At the PET-OMAD-S (machine-learned potential) level, Ca4Au2PbBi in R-3m shows a lowest optical phonon at the zone centre (negative if imaginary) of 31.64 cm⁻¹. According to HSE06@PBE, the calcium lanthanum aluminum oxide CaLaAlO₄ in I4mm (on the lattice of SrLaAlO4) has a calculated smallest direct gap of 5.396 eV. At the hybrid DFT (HSE06) level, Sc2GaAlO6 in R3 shows a calculated smallest direct gap of 6.208 eV. According to PBE+U, La4V6O19 in C2 has a formation energy of -2.98 eV/atom. At the DFT (r2SCAN) level, the vanadium ruthenium niobium oxide VRu₂NbO₈ in Pm (remark: doubtful: it includes the strain energy of another functional's geometry) shows a formation energy of -2.03 eV/atom. At the DFT (r2SCAN) level, InAlScYN₄ in Cm (+2.4% uniaxial strain along [001]) shows an energy relative to the unstrained cell of 2.700 meV/atom and a uniaxial stress, positive in tension of 3.166 GPa. According to HSEsol, SnGeC2O8 in Cmm2 (on the lattice of SnGeSi2O8) has a calculated band gap of 4.53 eV. According to DFT (r2SCAN), Ni3Cu3Al2 in P-4m2 (-1.5% biaxial strain in the (110) plane) has a density of states within about 0.2 eV of the Fermi level of 0.321 states/eV per atom. According to vdW-DF-cx, TiGeO4 in Pnc2 (remark: doubtful: it includes the strain energy of another functional's geometry) has a formation energy of -2.51 eV/atom. At the DFT (LDA) level, a 2D sheet of MoSe₂ (molybdenum diselenide) shows a hole mass (harmonic mean over directions) of 0.634 m_e. At the DFT (PBE) level, Al2SeS in Pmn21 (-1.6% uniaxial strain along [100]) shows a calculated smallest direct gap of 1.845 eV. According to PBE+D3(BJ), HgCd₃S₂Se₂ in Pmm2 (-0.75% biaxial strain in the (100) plane) has a hole mass (harmonic mean over directions) of 0.150 m_e, an energy relative to the unstrained cell of 0.693 meV/atom and a mean in-plane stress, positive in tension of -0.559 GPa. According to DFT (LDA), GaIn₃SbAs₃ in Pm has a volume of 27.7 Å³/atom. According to DFT (PBE), MoSeTe in R3m has an electron effective mass of 0.49 m_e. According to SevenNet-l3i5 (machine-learned potential), TiCoPtAl intermetallic in P4mm (remark: without LO-TO splitting) has a highest zone-center phonon of 372 cm-1. At the DFT (PBEsol) level, Fe₂HgCd intermetallic in Fm3̄m (remark: not the ground state) shows a density of states within about 0.2 eV of the Fermi level of 1.910 states/eV per atom, a mean Fermi velocity of 1.398 10⁵ m/s and a largest spin moment on one atom of 2.653 μB. According to DFT (LDA), the gold aluminum selenide AuAlSe₂ in Pmn2₁ (-2.4% uniaxial strain along [100]) has a calculated smallest direct gap of 0.205 eV. At the rev-vdW-DF2 level, Sb₂Ga₃N₃As₂ in R3m shows a calculated band gap of 0.00 eV. According to DFT (PBEsol), Li2CuSn in F-43m has a lowest optical phonon at the zone centre (negative if imaginary) of 143.0 cm⁻¹. According to DFT (r2SCAN), MgFe3O2F6 in P21/c has a largest spin moment on one atom of 4.020 μB. According to DFT (PBEsol), InAlN2 in P3m1 (-1% biaxial strain in the (11-20) plane) (remark: doubtful) has a static dielectric constant of 10.7. At the DFT (PBEsol) level, Rh2O3(II)-type aluminium oxide shows a shear modulus (Hill average) of 153.2 GPa and a Young's modulus (Hill average) of 379.6 GPa. When Al2O3 (phase not stated) is measured, the shear modulus is 152 GPa (ceramic, 298 K, 99.5% purity). When Al2O3 (α, R-3c) is measured, the Young's modulus is 390 GPa (ceramic). At the PBE+D3(BJ) level, the tantalum tin selenide TaSn₂Se₆ in P3̄m1 (+3% biaxial strain in the (0001) plane, other dimensions held) shows a mean distance to the nearest neighbour of 2.709 Å, a shortest distance from Se to its first shell of neighbours of 2.671 Å and a longest distance from Se to its first shell of neighbours of 2.729 Å. According to DFT (r2SCAN), the tin silicide Sn₃Si₇ in R3m has a calculated band gap of 0.33 eV.